Computed values

Crystal, Symmetry, Theory, Electron band mass [m0]
Sc3Al2N5, "C2/m, No. 12", DFT (r2SCAN), 0.35